First-principles data

rhombohedral ordered ScGa$_{0.5}$Al$_{0.5}$O$_{3}$ in R3, rhombohedral, neutral interstitial Li, 40-atom simulation cell, with respect to the elemental phases; SevenNet-l3i5 (machine-learned potential); formation energy: 0.23 eV
trigonal PtSeTe in P3m1, trigonal, neutral Se-on-Te antisite, 27-atom simulation cell, with respect to the elemental phases; DFT (PBEsol); formation energy: 0.06 eV